Computed values

Task: estimate the HSE06 result for ZnMnF6 (R-3) (remark: without scattering by spins).
Answer: lattice contribution to the a-axis thermal conductivity at room temperature (HSE06 + BTE) 2.97 W/(m·K), bb component of the lattice thermal conductivity tensor at room temperature (BTE with HSE06 force constants) 2.97 W/(m·K), BTE-predicted c-direction phonon thermal conductivity κ_ph at room temperature in HSE06 3.95 W/(m·K), average isotopically pure lattice thermal conductivity at room temperature (BTE, HSE06) 3.30 W/(m·K) and BTE-calculated κ_latt in the direction of easiest heat flow at room temperature (DFT-HSE06) 3.95 W/(m·K)

Task: estimate the the Boltzmann equation for a metal (r2SCAN, scaled by Ziman's formula, with PBEsol's spin-orbit correction) result for MnP-type platinum monogermanide (Pnma).
Answer: electrical resistivity due to phonon scattering at 77 K in the Ziman approximation, using r2SCAN with any correction for spin-orbit interaction 5.61 μΩ cm

Q: What does Boltzmann equation in the hybrid HSE06 give for ordered Sc0.25Al0.75N (Amm2) (temperature: 300)?
A: The average lattice thermal conductivity at room temperature from the Boltzmann transport equation (HSE06) is 89.73 W/(m·K), the LTC in the most thermally resistive direction at room temperature from the phonon Boltzmann equation at the HSE06 level is 72.89 W/(m·K), the κ_L anisotropy (max/min) at room temperature from the HSE06 phonon BTE is 1.67, the average fractional linewidth Γ/ω at room temperature from the HSE06 phonon BTE is 0.30 % and the HSE06 BTE fraction of phonon thermal conductivity arising from intermode tunneling at room temperature is 0.00 %.

Task: estimate the r2SCAN+rVV10 result for SrTiN2 (P4/nmm).
Answer: crystallographic density D_x 4.72 g cm⁻³, energy relative to the most stable decomposition products -131 meV/atom and E_coh 5.78 eV/atom

Task: estimate the HSEsol result for Ag2HgSnTe4 (I-4).
Answer: calculated direct band gap 0.49 eV, crystallographic density D_x 6.63 g cm⁻³ and energy relative to the most stable decomposition products -15 meV/atom

Q: What does r2SCAN give for the (011) face of barium diazide (Ba(N3)2) (P21/m)?
A: The surface energy γ is 0.27 J/m^2.

Task: estimate the r2SCAN+rVV10 result for the (100) face of Ca2BiF (P21/c).
Answer: surface energy γ 0.59 J/m^2

Q: What does r2SCAN give for ordered Hf0.5Zr0.5Pt3 (P4/mmm)?
A: The degree of current spin polarization (negative when minority-spin dominated) is 0.00 %, the min. plasma freq. over all directions is 2.20 eV, the highest Drude plasma frequency along any direction is 2.21 eV, the resistivity–MFP product is 80.5 10⁻¹⁶ Ω m², the ρ × λ (best axis) is 80.4 10⁻¹⁶ Ω m² and the worst-axis ρλ product is 80.7 10⁻¹⁶ Ω m².

Task: estimate the Boltzmann equation in r2SCAN+U result for GaV3O8 (Cm).
Answer: κ_C/(κ_P + κ_C) at room temperature (r2SCAN+U phonon BTE) 19.84 % and r2SCAN+U BTE mode-averaged phonon linewidth normalized by frequency at room temperature 4.13 %

Task: estimate the r2SCAN+rVV10, from the Fermi surface result for Nb3B2 (P-3m1).
Answer: average plasma frequency 3.94 eV

Task: estimate the r2SCAN+rVV10 result for NdThSb2 (I41/amd).
Answer: volume 32.2 Å3/atom

Task: estimate the r2SCAN+rVV10 result for BaLaSmCuO5 (Cmmm) (remark: 4f moments left out; the magnetic order is undecided).
Answer: largest atomic magnetic moment 0.61 μB, spontaneous magnetization 0.09 T and min(E_non-FM) − E_FM 0.0 meV per magnetic atom